First-principles data

HgCdTe2 (mercury cadmium telluride) (I-42d) by r2SCAN+rVV10 => Hg c-axis RMS displacement at 298 K 0.193 angstrom, 298 K rms displacement ⟨u_⊥c²⟩^(1/2) of mercury atoms 0.202 angstrom, Cd c-axis RMS displacement at 298 K 0.168 angstrom, 298 K rms displacement ⟨u_⊥c²⟩^(1/2) of cadmium atoms 0.166 angstrom, Te c-axis RMS displacement at 298 K 0.146 angstrom, 298 K rms displacement ⟨u_⊥c²⟩^(1/2) of tellurium atoms 0.146 angstrom
K2PdCl4 (potassium palladium chloride) (P4/mmm), electrons in the conduction band by r2SCAN with spin–orbit coupling => peak thermoelectric power factor per relaxation time at 300 K 8.5 ×10¹⁰ W/(m K² s), peak thermoelectric power factor per relaxation time at 600 K 21 ×10¹⁰ W/(m K² s), peak thermoelectric power factor per relaxation time at 900 K 28 ×10¹⁰ W/(m K² s)
Na3P3O6N3H3·H2O (C2), hole transport by HSE06 with spin–orbit coupling (remark: The holes are so heavy that they may hop rather than move in bands, which the calculation assumes) => thermopower S with 1e+18 carriers/cm³ at 900 K 797 μV/K, thermopower S with 1e+19 carriers/cm³ at 900 K 599 μV/K, thermopower S with 1e+20 carriers/cm³ at 900 K 400 μV/K, thermopower S with 1e+21 carriers/cm³ at 900 K 202 μV/K
AlSe (aluminum selenide) (P6_3mc) by r2SCAN+rVV10 and r2SCAN (remark: signs depend on the cell's orientation) => e15 -0.01 C m⁻², e31 0.00 C m⁻², e33 0.00 C m⁻²